According to DFT-PBE, a neutral hydrogen interstitial in ordered SnGe$_{0.5}$Si$_{1.5}$N$_{4}$ (No. 6) (vs. pure elements, 28 atoms/cell) has a defect formation energy of 0.44 eV.

At the DFT-PBEsol level, the (100) surface of t-hafnium(IV) oxide (film 3.6 angstroms in thickness) shows a γ$_{surf}$ of 1.03 J/m2.

At the optB86b-vdW level, TiWGe2Si2 (F222) shows a DOS within ~0.2 eV of E$_{F}$ of 0.397 states/eV per atom.

At the MACE-MPA-0 (machine-learned potential) level, the (110) surface of NbRu2Al (P4/mmm) (8.8 Å film) shows a γ$_{surf}$ of 2.12 J/m2.

At the HSE03 level, ordered PbS$_{0.4}$Se$_{0.4}$Te$_{0.2}$ (No. 166) shows a calculated E$_{g}$^dir of 0.643 eV.

At the PBE0@PBE level, the (111) surface of cesium hexaiodotellurate(IV) (Cs$_{2}$TeI$_{6}$) (No. 225) (film 13.4 angstroms in thickness) shows an ionization potential (IP) of 6.54 eV.

According to DFT-PBE, a boron-for-nitrogen substitution (site 4 of 4) in ordered W$_{0.125}$Mo$_{0.875}$N (No. 187) (12.5% B-doped) (remark: doubtful: the average over energy may be far from the value at the Fermi level itself, and can even change the other way) has a DOS within ~0.4 eV of E$_{F}$ of 0.363 states/eV per atom.

At the r2SCAN+D3(BJ)-ATM level, an indium-for-zinc substitution in ordered Zn$_{2}$Sn$_{0.5}$Si$_{0.5}$O$_{4}$ (No. 82) (1 out of 8) (remark: doubtful: it includes the strain energy of another functional's geometry) shows a ΔE$_{sub}$ of 1.03 eV.

At the PBE+D3(BJ) level, the (110) surface of germanium (Ge) (8.0 Å layer with hydrogen surface passivation) shows an ionization potential (IP) of 4.44 eV.

According to DFT-HSE06, antifluorite dilithium selenide has a calculated widest gap in the density of states around E$_{F}$ of 3.815 eV and a calculated HOMO-LUMO energy gap ΔE$_{HL}$ of 3.815 eV.

At the DFT (LDA) level, SiC$_{3}$ (No. 115) shows a highest Gamma-point phonon wavenumber of the calculated cell of 1076 1/cm.

According to DFT-r2SCAN, ThNi$_{2}$P$_{2}$ (No. 129) has a mean atomic volume of 15.1 A^3/atom.

At the DFT-PBE level, ordered Mg$_{0.5}$Cd$_{0.5}$CuO$_{2}$ (No. 6) shows a calculated energy gap of 0.00 eV.

At the DFT (LDA) level, the (110) surface of MoSi2-type FeAl$_{2}$ (No. 139) (film 8.4 angstroms in thickness) (remark: doubtful) shows a work function Φ of 4.63 eV.

At the BLYP level, the (001) surface of rock-salt scandium monobismuthide (film 14.9 angstroms in thickness) shows a γ$_{surf}$ of 0.33 J/m2.

At the DFT-PBEsol level, the (111) surface of face-centered cubic elemental ruthenium (film 11.0 angstroms in thickness) (remark: doubtful: it includes the strain energy of another functional's geometry) shows a γ$_{surf}$ of 2.76 J/m2.